Calculated properties

At the DFT-PBE level, a sheet of WS2 (+0.8% uniaxial strain in its plane, at right angles to a shortest lattice vector) shows a mean nearest-neighbour (NN) spacing of 2.420 Å, a thickness between the outermost atoms of 3.136 Å, a shortest W–neighbor distance in the first coordination shell of 2.420 Å, a maximum first-shell W–neighbour separation r_max of 2.426 Å and an in-plane lateral strain of -0.169 %. According to DFT-PBEsol, Pb3Zr2HfO9 (space group Pm) (on the lattice of Pb3Zr2TiO9) has a mean nearest-neighbour (NN) spacing of 2.084 Å and a mean distance d_avg of the 5 nearest atoms from the Hf site of 2.030 Å. At the DFT-PBEsol level, PbGe2SiO8 (space group Cmmm) (on the lattice of SnGe2SiO8) shows a mean nearest-neighbour (NN) spacing of 1.850 Å and a mean distance d_avg of the 6 nearest atoms from the Pb site of 2.082 Å. At the DFT-PBEsol level, K3Br2I (space group P-6m2) (on the lattice of Tl3Br2I) shows a mean nearest-neighbour (NN) spacing of 3.306 Å and a mean distance d_avg of the 6 nearest atoms from the K site of 3.337 Å. At the DFT-PBEsol level, MnFePtNi (space group Pmmm) (-2.4% biaxial strain in the (001) plane, other dimensions held) shows a mean nearest-neighbour (NN) spacing of 2.519 Å, a shortest Pt–neighbor distance in the first coordination shell of 2.519 Å and a maximum first-shell Pt–neighbour separation r_max of 2.565 Å. At the DFT-PBEsol level, NiScO3 (space group R3) (on the lattice of GaNiO3) (remark: doubtful) shows a mean nearest-neighbour (NN) spacing of 1.904 Å and a mean distance d_avg of the 6 nearest atoms from the Sc site of 2.065 Å. At the DFT-PBEsol level, Nb2Hf3CN4 (space group R-3m) (+5.4% shear strain between [1-100] and [0001]) shows a mean nearest-neighbour (NN) spacing of 2.173 Å, a shortest N–neighbor distance in the first coordination shell of 2.170 Å and a maximum first-shell N–neighbour separation r_max of 2.321 Å. According to PBE+D3(BJ), TiSSe (space group P-6m2) (on the lattice of MoSSe) has a mean nearest-neighbour (NN) spacing of 2.461 Å and a mean distance d_avg of the 6 nearest atoms from the Ti site of 2.461 Å. At the DFT-PBE level, Bi2LaO4Cl (space group P4/mmm) (on the lattice of YBi2O4Cl) shows a mean nearest-neighbour (NN) spacing of 2.409 Å and a mean distance d_avg of the 8 nearest atoms from the La site of 2.475 Å. At the DFT-PBE level, SrPdF4 (space group I4/mcm) (on the lattice of BaPdF4) shows a mean nearest-neighbour (NN) spacing of 2.148 Å and a mean distance d_avg of the 8 nearest atoms from the Sr site of 2.692 Å. At the DFT-PBEsol level, Fe4HfSc (space group F-43m) (+3% biaxial strain in the (110) plane, other dimensions held) shows a mean nearest-neighbour (NN) spacing of 2.588 Å, a shortest Sc–neighbor distance in the first coordination shell of 2.864 Å and a maximum first-shell Sc–neighbour separation r_max of 3.047 Å. At the DFT-PBEsol level, MnF2 (space group P4_2/mnm) (on the lattice of CuF2) shows a mean nearest-neighbour (NN) spacing of 1.989 Å and a mean distance d_avg of the 6 nearest atoms from the Mn site of 2.021 Å.